SevenNet-l3i5 (machine-learned potential) run on F6NbZr (Fm-3m, no. 225) finished: mean atomic volume = 19.1 A^3/atom
MACE-MPA-0 (machine-learned potential) run on CuF6In2Mn (Fm-3m, no. 225) finished: mean atomic volume = 15.4 A^3/atom
r2SCAN run on TaB (Cmcm), +1.6% biaxial strain in the (001) plane finished: minimum optical phonon frequency ω_min at the Γ point (imaginary modes negative) = 158.1 cm⁻¹
HSE06+D3(BJ) run on PtS4Se2Te2Ti3 (P1, no. 1) finished: formation energy per atom = -1.09 eV/atom
LDA run on cubic antiperovskite Mg3NSb finished: mean atomic volume = 15.8 A^3/atom
PET-OMAD-S (machine-learned potential) run on Mo5NbTa2 (I4/mmm, no. 139) finished: single-crystal elastic constant C44 = 54.91 GPa, VRH Poisson's ratio = 0.357, polycrystalline longitudinal sound velocity = 5.150 km/s, polycrystalline transverse sound velocity = 2.429 km/s, Debye temperature ΘD from the average sound velocity = 322.6 K
AM05 run on WC-type NNb (P-6m2, no. 187), -1% uniaxial strain along [11-20] (remark: without LO-TO splitting) finished: ω_max(Γ) = 551 cm⁻¹
vdW-DF3-opt1 run on CdSnGe2As4 (I-4) finished: density of states within about 0.4 eV of the Fermi energy = 0.455 states/eV per atom
PBE0 run on Sr2ZrTiO6 (C2/m), +1.6% biaxial strain in the (001) plane finished: calculated Eg (direct) = 4.868 eV
PBEsol run on SrLa2Hg3 (P4/mmm) finished: density of states within about 0.2 eV of the Fermi energy = 0.999 states/eV per atom
HSE12 run on BaSrGe2O6 (Fm-3m) finished: calculated Eg (direct) = 2.167 eV
HSE06+D3(BJ) run on AsClSe (C2/m, no. 12) finished: minimum optical phonon frequency ω_min at the Γ point (imaginary modes negative) = 48.88 cm⁻¹